First-principles data

* HfAl<sub>2</sub>O<sub>5</sub> glass, reaction Hf-O + H2O → Hf-OH + H-O of one molecule with one Hf-O bond, averaged over 3 representative bonds: r²SCAN on r²SCAN+rVV10 geometries (remark: the same calculation in r2SCAN+rVV10 missed its lab check on reaction energies; a learned potential made the glass; the search is unsure in glasses with a metal; many such bonds gave no path; at some sites the attacked bond doesn't fully break) Δ<sub>r</sub>E relative to the infinitely separated molecule and glass, negative if exoergic 0.30 eV
* bare Cu(111), reaction Hf(NMe2)4 → C8H23HfN4* + H* (by C-H scission; Hf(NMe2)4 = tetrakis(dimethylamido)hafnium) at a full inhibitor layer of acetylacetone (enol) (bound by Hacac → C5H7O2* + ½ H2; 2.7 per nm²), less one molecule per cell,, 1.48 nm² cell: optB88-vdW//r²SCAN+rVV10 (remark: not checked against measurements; no path to this product was searched; the inhibitors move aside, over an unknown barrier) reaction energy from the separated reactants to the adsorbed products -0.41 eV
* reaction ring-C6* → chain-C6* on Ni/Si-terminated NiSi(111), chain-C6: a chain of bare carbon atoms, ring-C6: a ring of bare carbon atoms: rev-vdW-DF2 (remark: not checked against measurements; the surface itself rearranges) reaction energy with each species adsorbed separately 0.82 eV
* bare Al(111) facet, reaction Cl* + SiMe3* → SiMe3Cl (ligand's removal by a reducing agent's fragment; following SiMe3Cl → SiMe3* + Cl*; the grafted Si is bonded to one Al of the surface), 1.10 nm² supercell: rev-vdW-DF2//r²SCAN+rVV10 (remark: not checked against measurements) reaction energy with products at infinite separation 0.63 eV, reaction energy to the adsorbed products, before desorption 0.29 eV, ΔE<sub>des</sub> of the gaseous product 0.34 eV
* CH<sub>3</sub>Br* → CH<sub>3</sub>* + Br* on Mo(111): rev-vdW-DF2 (remark: not checked against measurements) reaction energy with each species adsorbed separately -2.38 eV
* amorphous SiCN:H with a hydrogen content of 39 at.% (simulation cell Si<sub>36</sub>N<sub>22</sub>C<sub>28</sub>H<sub>54</sub>), reaction Si-C + H2S → Si-SH + H-C of one molecule with one Si-C bond, one typical scissile bond of 1.85 Å, first coordination shell of the attacked Si: 1 H, 1 N, 2 C, of the leaving C: 1 H, 3 Si at 106°, 110° and 116° from the bond: rev-vdW-DF2 on r²SCAN+rVV10 geometries (remark: the same calculation in r2SCAN+rVV10 missed its lab check on reaction energies; the glass is a bond-switching model) Δ<sub>r</sub>E relative to the infinitely separated molecule and glass, negative if exoergic 1.23 eV
* Si<sub>40</sub>C<sub>44</sub>H<sub>60</sub> model of a-SiC:H at 42 at% H, reaction Si-Si + H2O → Si-OH + H-Si of one molecule with one Si-Si bond, one scissile bond of 2.4 Å chosen for a low-energy transition state, 3 C and 1 Si around the attacked Si, 3 C and 1 Si around the leaving Si at 96°, 101° and 118° to the scissile bond: r²SCAN on r²SCAN+rVV10 geometries (remark: the same calculation in r2SCAN+rVV10 missed its lab check on reaction energies; the glass is a bond-switching model) Δ<sub>r</sub>E relative to the infinitely separated molecule and glass, negative if exoergic -0.20 eV
* surface decomposition of SiHI<sub>2</sub>* to SiI<sub>2</sub>* + H* on the Si termination of CoSi<sub>2</sub>(111): r²SCAN+rVV10//rev-vdW-DF2 (remark: not checked against measurements) reaction energy with each species adsorbed separately -0.38 eV
* Ta(HBr)(NH)* decomposition to Ta(NH)* and HBr* over the N-terminated (10-11) facet of epsilon-TaN: r²SCAN+rVV10//rev-vdW-DF2 (remark: this method puts whole depositions too far uphill) reaction energy with each species adsorbed separately -0.21 eV
* the reaction MoOCl4* + SiCl3* → MoOCl3* + SiCl4* on Si-terminated Mo3Si(110): optB88-vdW//rev-vdW-DF2 (remark: this method puts whole depositions too far uphill) reaction energy with each species adsorbed separately 0.75 eV
* Au(111) with a terrace Br density of 0.9 per nm², etch step *AuBr + *Br → AuBr2(g) (the Au is an adatom, and takes Br from the terrace), 1.16 nm² supercell: RPBE//r²SCAN+rVV10 (remark: not checked against measurements; the open-shell product is less sure) ΔE<sub>rxn</sub> (to separated products) 0.64 eV, energy change on desorption of the gaseous product 1.22 eV
* the reaction CH3Cl* → CH3* + Cl* on Al-terminated γ-TiAl(110): optB88-vdW//rev-vdW-DF2 (remark: not checked against measurements) reaction energy with each species adsorbed separately -1.34 eV
* surface decomposition of SiH<sub>3</sub>N(CH<sub>3</sub>)<sub>2</sub>* to SiH<sub>2</sub>N(CH<sub>3</sub>)<sub>2</sub>* + H* on the Si termination of NiSi<sub>2</sub>(111): rev-vdW-DF2 (remark: not checked against measurements) reaction energy with each species adsorbed separately -0.44 eV
* acetylacetonate ligand transfer to the Al/Co-terminated CoAl(110) surface (AlH(acac)* → AlH* + acac*), acac: acetylacetonate: r²SCAN+rVV10//rev-vdW-DF2 (remark: this method puts whole depositions too far uphill; the slab's lower magnetic state isn't used) reaction energy with each species adsorbed separately 1.01 eV
* amorphous SiO<sub>2</sub> with 4.1 OH/nm², reaction O-H* + MoO2Br2 → O-MoOBr2(OH)*, surface cell area 1.45 nm²: HSE06-D3(BJ)//r²SCAN+rVV10 (remark: not checked against measurements; one patch of a glass that a learned potential made; the slab has a lower form) reaction energy from the separated reactants to the adsorbed products -0.34 eV
* reaction HI* → H* + I* on Al/Ni-terminated NiAl(110) precovered with 4.3 I per nm², supercell area of 0.94 nm²: optB88-vdW//rev-vdW-DF2 (remark: not checked against measurements) reaction energy with each species adsorbed separately -1.05 eV